DFT results

InPS4 (I-4) was studied in r2SCAN, where its elastic constant (C16) equals 1.4 GPa. Within r2SCAN+rVV10 and r2SCAN, Cu2InGaTe4 (No. 82) is found to have an elastic constant (C11) of 75.4 GPa, an elastic constant (C12) of 44.7 GPa, an elastic constant (C13) of 44.6 GPa, an elastic constant (C33) of 75.3 GPa, an elastic constant (C44) of 33.0 GPa and an elastic constant (C66) of 33.5 GPa. LaBS3 (Pna21) was studied in r2SCAN, where its elastic constant (C44) equals 37.2 GPa, its elastic constant (C55) equals 31.7 GPa and its elastic constant (C66) equals 25.4 GPa. Ca2YSbO6 (No. 146) was studied in r2SCAN, where its elastic constant (C15) equals -9.6 GPa. Within r2SCAN+rVV10 and r2SCAN, SrS2O6 (No. 146) is found to have an elastic constant (C15) of 0.7 GPa. Within r2SCAN+rVV10 and r2SCAN, Ge4Se9 (No. 29) is found to have an elastic constant (C44) of 5.3 GPa, an elastic constant (C55) of 5.1 GPa and an elastic constant (C66) of 15.3 GPa. KAs (P212121) was studied in r2SCAN+rVV10 and r2SCAN, where its elastic constant (C44) equals 6.9 GPa, its elastic constant (C55) equals 15.4 GPa and its elastic constant (C66) equals 5.0 GPa. Within r2SCAN, Ta2FePdSn2 (No. 122) is found to have an elastic constant (C11) of 272 GPa, an elastic constant (C12) of 123 GPa, an elastic constant (C13) of 117 GPa, an elastic constant (C33) of 281 GPa, an elastic constant (C44) of 78.5 GPa and an elastic constant (C66) of 72.9 GPa. Within r2SCAN+rVV10 and r2SCAN, NbOBr2 (No. 5) is found to have an elastic constant (C11) of 28.3 GPa, an elastic constant (C12) of 8.6 GPa, an elastic constant (C13) of 18.0 GPa, an elastic constant (C22) of 168 GPa, an elastic constant (C23) of 11.6 GPa and an elastic constant (C33) of 104 GPa. Within r2SCAN+rVV10 and r2SCAN, Sr2GeS4 (Ama2) is found to have an elastic constant (C44) of 21.0 GPa, an elastic constant (C55) of 19.6 GPa and an elastic constant (C66) of 21.9 GPa. BaAg2SnSe2S2 (No. 5) was studied in r2SCAN+rVV10 and r2SCAN, where its elastic constant (C44) equals 18.8 GPa, its elastic constant (C55) equals 20.6 GPa, its elastic constant (C66) equals 15.9 GPa, its elastic constant (C15) equals -9.8 GPa, its elastic constant (C25) equals -7.9 GPa and its elastic constant (C35) equals -11.0 GPa. LiBrO4·3H2O (No. 186) was studied in r2SCAN+rVV10 and r2SCAN, where its elastic constant (C11) equals 63.3 GPa, its elastic constant (C12) equals 24.5 GPa, its elastic constant (C13) equals 12.0 GPa, its elastic constant (C33) equals 34.7 GPa and its elastic constant (C44) equals 12.0 GPa.